Task: estimate the SOGGA11 result for NaNbS3 (R-3).
Answer: hole effective mass mh* harmonically averaged over directions 0.943 m_e, Hill-averaged shear modulus GH 15.82 GPa, Young's modulus E in the Hill approximation 41.55 GPa, c11 72.79 GPa and c12 33.43 GPa

Q: What does mBEEF give for Cd3SnSe4 (I-42m)?
A: The hole effective mass mh* harmonically averaged over directions is 0.852 m_e.

Task: estimate the r2SCAN result for RbLaO2 (P6_3/mmc).
Answer: hole effective mass mh* harmonically averaged over directions 1.627 m_e

Q: What does r2SCAN give for ordered Mg0.75Cd0.25O (Cmmm) (remark: doubtful)?
A: The hole effective mass mh* harmonically averaged over directions is 1.371 m_e.

Q: What does WC give for half-Heusler TiRhSb?
A: The hole effective mass mh* harmonically averaged over directions is 0.692 m_e.

Q: What does PBEsol give for IrSiTe (P2_1/c)?
A: The hole effective mass mh* harmonically averaged over directions is 0.343 m_e, the Hill-averaged shear modulus GH is 89.56 GPa, the Young's modulus E in the Hill approximation is 223.8 GPa, the ν (Hill average) is 0.249 and the longitudinal wave velocity of the polycrystalline aggregate is 5.155 km s⁻¹.

Task: estimate the PBEsol result for RbIn2ClBr2 (I4/mmm).
Answer: hole effective mass mh* harmonically averaged over directions 0.353 m_e, Hill-averaged shear modulus GH 6.27 GPa, Young's modulus E in the Hill approximation 16.95 GPa, c11 28.52 GPa and c12 21.94 GPa

Task: estimate the mBEEF result for Cs2TlVSe4 (I-42m) (remark: doubtful).
Answer: hole effective mass mh* harmonically averaged over directions 1.504 m_e

Q: What does PBEsol give for SnZn4Se5 (Imm2)?
A: The hole effective mass mh* harmonically averaged over directions is 1.129 m_e.

Q: What does PBEsol give for Ca2CdS3 (Immm) (remark: doubtful)?
A: The hole effective mass mh* harmonically averaged over directions is 0.601 m_e.

Q: What does r2SCAN give for Y2GaCu3O6 (C2/m) (remark: doubtful)?
A: The hole effective mass mh* harmonically averaged over directions is 2.563 m_e.

Task: estimate the HLE17 result for CaMgGe (F-43m).
Answer: hole effective mass mh* harmonically averaged over directions 1.202 m_e

Task: estimate the r2SCAN+D3(BJ) result for TaNS (R-3m).
Answer: hole effective mass mh* harmonically averaged over directions 3.674 m_e

Q: What does r2SCAN+SOC give for Cu2ZnHfSe4 (I-4) (remark: doubtful)?
A: The hole effective mass mh* harmonically averaged over directions is 0.773 m_e.

Task: estimate the PBEsol+U result for Cd3Mn2SeTe4 (I-4m2) (remark: not the ground state).
Answer: hole effective mass mh* harmonically averaged over directions 0.156 m_e and largest on-site spin moment 4.594 μ_B

Task: estimate the HSE06 result for Rb2SrOsO6 (Fm-3m) (remark: doubtful).
Answer: hole effective mass mh* harmonically averaged over directions 2.911 m_e